LaTeCl in P4/nmm
functional: GW (G0W0 from HSE06)
computed lowest direct bandgap: 1.450 eV

N₂NbV in Imm2, uniaxially strained by +2.4% along [001], zero transverse strain
functional: r2SCAN
near-Fermi-level density of states (DOS, window half-width ≈ 0.2 eV): 0.120 states/eV per atom
strain-induced change in total energy: 10.10 meV atom⁻¹
uniaxial normal stress (compression negative): 13.54 GPa

CuPt₄Ta₃ in Pmmm
functional: PBEsol
frequency of the lowest Γ-point optical mode (negative values denote imaginary frequencies): 59.87 cm^-1

AlCuSc₄Te₈ in P4̄2m
functional: HSE06
frequency of the lowest Γ-point optical mode (negative values denote imaginary frequencies): 21.46 cm^-1

B₄N₃P in Cm
functional: r2SCAN
reciprocal of the direction-averaged inverse hole effective mass: 0.309 mₑ

sodium disulfide in P1̄
functional: LDA
computed bandgap: 1.43 eV

F₆PbPd in R3̄, (0001) plane strained biaxially by +1%
functional: HSE06
remark: doubtful: it relaxed to a cell whose proportions differ from the given one's by over 8%; without LO-TO splitting
highest phonon wavenumber at q = 0 (without LO–TO splitting): 576 cm^-1

Al₄SrY in F4̄3m, ε_biax = +1% in the (110) plane, all other strains zero
functional: LDA
near-Fermi-level density of states (DOS, window half-width ≈ 0.2 eV): 0.571 states/eV per atom
strain-induced change in total energy: 2.303 meV atom⁻¹
half-trace of the in-plane stress tensor (compression negative): 1.673 GPa

As₅B₃GaIn in Cm
functional: PET-MAD-S 1.6 (machine-learned potential)
longitudinal sound speed in the polycrystalline material: 5.753 km/s
speed of sound (shear waves, polycrystal): 3.449 km/s
θD from elastic constants: 435.9 K

CsGeSb in P3m1
functional: r2SCAN
theoretical density: 4.987 g/cm^3
average nearest-neighbor distance: 3.054 Å
a-axis length: 4.284 Å
cell parameter along the c axis: 6.858 Å
average nearest-neighbor distance at the 6-coordinate Cs site: 3.739 Å

Al₃GaP₃Sb in Cm, 4 GPa
functional: r2SCAN
remark: without LO-TO splitting
highest phonon wavenumber at q = 0 (without LO–TO splitting): 452 cm^-1

Al₄YZr in F4̄3m
functional: SOGGA11
near-Fermi-level density of states (DOS, window half-width ≈ 0.2 eV): 0.392 states/eV per atom